Crystal  System  Method  Remark  Average bond length for the stretching mode [Å]  Cartesian harmonic force constant k coupling the two atoms along their bond [eV/Å²]  Relative contribution of the named vibration to the band [%]
α-cristobalite SiO2(101) with 4.9 single silanols per nm²  band of the antisymmetric C-H stretch of CH2 bonded to two C (mixed with the antisymmetric C-H stretch of CH2 bonded to C and Si; one mode per cell) at the reacting site after the step O-H* + Si(nPr)Cl3 → O-Si(nPr)Cl2* + HCl, 1.6 nm² cell  r2SCAN+rVV10  the product may have lower forms  1.096  29.1  46